Calculated properties

Task: estimate the r2SCAN on HSE06 geometries result for Al on Ti's site next to interstitial H in rutile TiO2 (space group P42/mnm) (charge +1, spin 1/2, about C1 symmetry).
Answer: total spin population on the Al atoms -0.01 electrons, total spin population on the H atoms 0.00 electrons, total spin population on the O atoms 1.07 electrons and total spin population on the Ti atoms -0.06 electrons

Task: estimate the PBEsol (partly with r2SCAN force constants) + T-matrix and Boltzmann transport result for a copper dopant on a boron site in zinc-blende boron monophosphide ([defect] = 1×10²⁰ cm⁻³, q = -2, ignoring scattering from mobile carriers) (remark: the same calculation in r2SCAN missed its lab check on dopants that give free carriers; from a small supercell, whose images affect the defect strongly).
Answer: lattice thermal conductivity at 300 K with defect scattering from the mass difference only 189 W m-1 K-1 and κ_lat at 300 K with the defect modeled as a pure force-constant perturbation 253 W m-1 K-1

Task: estimate the LDA + Kubo-Greenwood on PBEsol geometries result for a random distribution of interstitial oxygen in Ni3Al (space group Pm-3m) (12.0 per 100 host sites, ferromagnetic initial configuration, static lattice, directionally averaged, two-current model) (remark: not checked against measurements; spin mixing could raise it; any ferromagnetism of this host is weak, and may not be real).
Answer: residual resistivity ρ0 138 μΩ cm and ratio of residual resistivity ρ0 to defect content 11 μΩ cm per % of sites

Q: What does r2SCAN with semicore states give for an In atom (bonded to 6 O at 2.06 to 2.44 Å) in amorphous oxide of In and Ga in the atomic ratio 2:1 (non-defective cell, melt-quench realization 7) (remark: such values missed their lab check, which had only other elements; a learned potential made the glass)?
A: The QCC C_Q for In-115 is -210 MHz.

Q: What does r2SCAN meta-GGA give for an O atom (bonded to 3 In; 3.51 Å from the defect) at an O vacancy holding two H (charge 0; as two H on metals; the missing O was bonded to 2 In and 1 Ga; nearest metals In at 1.8 Å, In at 2.1 Å, Ga at 2.9 Å, In at 3.2 Å and In at 3.5 Å) in amorphous 10:1:1 indium-gallium-zinc oxide (remark: not checked against measurements; a learned potential made the glass; with the core hole its sign may differ)?
A: The initial-state chemical shift of the O 1s binding energy from its mean in the defect-free film is -0.16 eV and the initial-state O 1s core-level binding energy shift relative to the same atom in the defect-free structure is -0.03 eV.

Q: What does r2SCAN ΔSCF on r2SCAN+rVV10 geometries give for a Zn atom (in CH3Zn; bonded to C, and to Ge of the surface) of reacted ZnMe2 (split into CH3Zn (on Ge) and CH3 (on Si)) on (100)-oriented Si0.5Ge0.5 in the 2×1 dimer reconstruction with one chemisorbed H at every dimer atom (adsorbed at a surface density of 0.82 × 10¹⁴ per cm²) (remark: not checked against measurements; one random arrangement of the alloy; other products may be lower)?
A: The core-level Zn 2p3/2 binding-energy shift (relative to Zn bonded to 2 C in gaseous ZnMe2) is -1.39 eV, the initial-state part of the Zn 2p3/2 shift (relative to Zn bonded to 2 C in gaseous ZnMe2) is 0.77 eV and the final-state (screening) part of the Zn 2p3/2 shift (relative to Zn bonded to 2 C in gaseous ZnMe2) is -2.16 eV.

Task: estimate the r2SCAN on r2SCAN+rVV10 geometries result for an O atom (in C4H10AlO3; bonded to H and O; donating an H bond to O) of the adsorbed product of the step O-AlEt2* + O3 → O-AlEt(CH2CH2-OOOH)* (earlier: AlEt3 monomer binds at O-H and loses Et as C2H6) on α-cristobalite SiO2(101) with 4.9 single silanols per nm² (coverage 0.61 per nm²) (remark: the product may have lower forms).
Answer: atoms-in-molecules (AIM) charge on O in the ground state -0.65 e

Task: estimate the rev-vdW-DF2 result for CH2 adsorbed on Ru/Si-terminated CsCl-type RuSi(110) precovered with 8.2 CH3 per nm² (surface cell area 0.97 nm²) (remark: the surface itself rearranges).
Answer: sum of net atomic Bader charges over the adsorbate -0.96 e, adsorption-induced work function change -0.20 eV and highest-frequency harmonic mode of the adsorbate 2944 cm-1

Q: What does DD-PBE0 give for substitutional F on the O site in amorphous In-Zn-O (In:Zn = 2:1) (O site originally coordinated by three In atoms at 2.05, 2.11 and 2.13 Å) (remark: a learned potential made the glass; not checked against measurements; one site in one model; one of its charges may have a lower form; includes a lasting rearrangement of the glass)?
A: The (+/-) thermodynamic transition level below the conduction band edge is -0.31 eV.

Task: estimate the r2SCAN ΔSCF on r2SCAN+rVV10 geometries result for a C atom (in CH2O; bonded to 2 H and O, and to Ir of the surface) of the adsorbed product of the step OMe* → H2C=O* + H* (earlier: OMe is adsorbed alone) on adsorbate-free Ir(111) (adsorbed at a surface density of 0.98 × 10¹⁴ per cm²) (remark: not checked against measurements; the product may have lower forms).
Answer: core-level C 1s binding-energy shift (relative to C bonded to 3 H and O in gaseous MeOH, after adding the adsorbate-free surface's work function) -2.62 eV, initial-state part of the C 1s shift (relative to C bonded to 3 H and O in gaseous MeOH, after adding the adsorbate-free surface's work function) 1.41 eV and final-state (screening) part of the C 1s shift (relative to C bonded to 3 H and O in gaseous MeOH, after adding the adsorbate-free surface's work function) -4.03 eV

Q: What does ωB97X-D3(BJ) give for gaseous SbH2(NHtBu)⁻ (doublet, anion of: (tert-butylamido)dihydridoantimony) (remark: the ion is at best metastable)?
A: The Hirshfeld partial charge on antimony is -0.22 e, the least positive Hirshfeld partial charge on a single terminal hydrogen at the antimony center is -0.18 e, the maximum Hirshfeld charge q of an individual terminal H on the central Sb atom is -0.10 e, the Hirshfeld charge on the tert-butylamido ligand is -0.50 e, the spin population (Hirshfeld) of the antimony atom is 0.61 and the lowest spin population from Hirshfeld analysis for a terminal hydrogen attached to the antimony centre is 0.01.

Q: What does LAK on r2SCAN geometries give for a Ga atom (neighbours O at 1.87, 1.87 and 1.89 Å; nearest metal In at 2.95 Å; 1.66 Å from the defect) with the most spin in its sphere at an O vacancy holding one H (charge 0; as H on metal; the missing O was bonded to 1 In and 2 Ga; nearest metals Ga at 1.7 Å, In at 1.9 Å, Ga at 2.3 Å, Ga at 3.3 Å and In at 3.4 Å) in amorphous oxide of In and Ga in the atomic ratio 1:5 (remark: not checked against measurements; a learned potential made the glass; the isotropic part lacks core polarization; this form is never the stable one in HSE06)?
A: The ⁶⁹Ga isotropic hyperfine coupling constant is 3124 MHz, the gallium-69 principal hyperfine value of least magnitude is 3047 MHz, the gallium-69 principal hyperfine parameter A of intermediate magnitude is 3048 MHz and the ⁶⁹Ga hyperfine principal value (largest in magnitude) is 3276 MHz.

Q: What does r2SCAN+rVV10 give for the RuAl(110)/wz-ZnO(0001)/RuAl(110) stack in short circuit (tFE = 8 cation layers, RuAl (CsCl type) strained to match the FE, single domain, abrupt metal/FE interfaces) (remark: the same calculation in HSE06 missed its lab check; the electrode is strained by up to 6.2%; an electrode reconstructed; carriers spilled into the film in r2SCAN+rVV10, so barriers and fields reflect a pinned band edge, not the interface)?
A: The n-type SBH (polarization away from the interface) is -1.02 eV, the electron barrier height for polarization directed toward the interface is 0.21 eV, the hole Schottky barrier height with polarization pointing away from the interface is 2.20 eV and the p-type Schottky barrier with polarisation pointing towards the interface is 0.97 eV.

Task: estimate the RPBE on r2SCAN geometries result for Y on Ta's site in Ta2C (space group P-3m1) (remark: not checked against measurements).
Answer: dissolution energy of Y with elemental bulk Y and Ta as reference states 2.02 eV

Q: What does DD-PBE0 on HSE06 geometries give for the Y_Hf-Zr_Hf complex in ferroelectric orthorhombic HfO2 (charge +1, spin 1, about C1 symmetry, nucleus: O with 2 Hf at 2.02 to 2.12 Å and 1 Y at 2.42 Å, 2.34 Å from the atom with the most spin) (remark: the electron may be partly the host's own)?
A: The ¹⁷O isotropic hyperfine coupling constant is -19.4 MHz, the anisotropic ¹⁷O hyperfine coupling constant b (A∥ = a + 2b) is -29.6 MHz, the ¹⁷O quadrupole coupling constant is -6.09 MHz and the atomic spin population (Voronoi partitioning) is 0.372 electrons.

Task: estimate the r2SCAN meta-GGA result for In2O3 (space group Ia-3) (bixbyite structure, uniaxial tension along [111], other stresses relaxed) (remark: this method missed its lab check; earlier instabilities weren't tested).
Answer: ideal strength in tension (first peak of the true stress vs. strain curve) 14.8 GPa